Calculated properties

Within r²SCAN with HSE06 band edges, N on Al's site in GaAlN2 (Pmc21) is found to have a unpaired electrons (charge +2) of 0.00, a unpaired electrons (charge +1) of 1, a unpaired electrons (charge 0) of 0.00, a unpaired electrons (charge -1) of 1 and a unpaired electrons (charge -2) of 0.00.
Within r²SCAN with HSE06 band edges, S substituting for P (SP) in GaP is found to have a unpaired electrons (charge +1) of 0.00 and a unpaired electrons (charge 0) of 1.
N on O's site in cubic Sc2O3 (Ia-3) was studied in r²SCAN with HSE06 band edges (remark: further charges may be stable), where its unpaired electrons (charge +3) equals 2, its unpaired electrons (charge +2) equals 1, its unpaired electrons (charge 0) equals 1 and its unpaired electrons (charge -1) equals 0.00.
A Zn self-interstitial (Znᵢ) in K₂Zn(H₂P₂O₇)₂·2H₂O (P-1, no. 2) was studied in r²SCAN with HSE06 band edges (remark: further charges may be stable), where its unpaired electrons (charge +2) equals 0.00, its unpaired electrons (charge +1) equals 1 and its unpaired electrons (charge 0) equals 0.00.